In the lab, SrTiO3 (perovskite) shows a band gap of 3.2 eV (indirect, approximate). Calculations on SrTiO3 (Imma) with r2SCAN0 (remark: doubtful) yield a calculated widest gap near the Fermi level of 4.416 eV and a calculated gap between filled and empty levels of 4.416 eV.
With PBEsol, we obtain for a neutral Cl-on-Tl antisite in TlO3Cl (R3m) (35-atom cell) (remark: doubtful: the moment doesn't fit the electron count, so bands are partly filled on this k-mesh) a calculated widest gap near the Fermi level of 4.211 eV and a calculated gap between filled and empty levels of 0.000 eV.